monoclinic Ag$_{2}$SnBiTe$_{4}$ (P2/m), Bi-site W, 1 out of 4
functional: r²SCAN
lattice constant a: 7.395 Å
lattice constant b: 4.340 Å
lattice constant c: 7.491 Å

orthorhombic VMoMn$_{2}$Co$_{12}$ (Imm2)
functional: r²SCAN
remark: doubtful: two programs disagree under PBEsol
net moment: 1.3 μB/atom